Computed values

baddeleyite-type HfO2, Al replacing Hf next to In replacing Hf, charge -1, spin 1/2, about C1 symmetry, nucleus: Al with 6 O at 1.84 to 2.18 Å, part of the defect, 1.87 Å from the atom with the most spin by DD-PBE0 on HSE06 geometries (remark: this charge is never the stable one; the isotropic part lacks core polarization) => isotropic ²⁷Al hyperfine coupling a -14.5 MHz, axial ²⁷Al hyperfine coupling b (A∥ = a + 2b) 0.92 MHz
Si-Si bond cleavage in SiF3-SiH2F (a cluster model of silicon) by HF in aqueous solution, 3 additional explicit water molecules, 1 M etchant, associative mechanism by LC-ωPBE-D3(BJ)/SMD//B3LYP-D4 (remark: this method missed its lab check) => Gibbs energy of the reactant complex relative to the separated reactants (25 °C) 10.8 kJ/mol, Gibbs energy of the first transition state relative to the separated reactants (Si-F forms, Si-O forms and H transfer, 25 °C) 34.9 kJ/mol, Gibbs energy of the intermediate relative to the separated reactants (adduct, 25 °C) 21.4 kJ/mol, Gibbs energy of the second transition state relative to the separated reactants (Si-Si breaks and H transfer, 25 °C) 105.4 kJ/mol, Gibbs energy of the product complex relative to the separated reactants (25 °C) -113.3 kJ/mol
one excess Co atom in organosilicate low-k dielectric (SiCOH) with 1/4 of bridges as CH2, q = 0, average of the lowest-energy sites of the cells by r²SCAN (remark: not checked against measurements; the glass is a bond-switching model) => solution energy (against bulk Co) 3.06 eV, solution energy (against a free Co atom) -1.57 eV
fully H-passivated 4H-SiC(000-1) surface, with one H bonded to every outermost C atom, etch step (*Si)3CH + I(g) → (*Si)3C• + HI(g) (I• taking H), simulation cell with a 0.98 nm² cross-section parallel to the surface by HSE06-D3(BJ)//r2SCAN+rVV10 (remark: not checked against measurements; its electronic state is in doubt; on the hexagonally stacked one of this polytype's two terraces; the gas has taken charge in one state, which semilocal DFT tends to put too low; without the halogen atom's spin-orbit coupling) => adsorption energy before reaction (negative if bound) -0.54 eV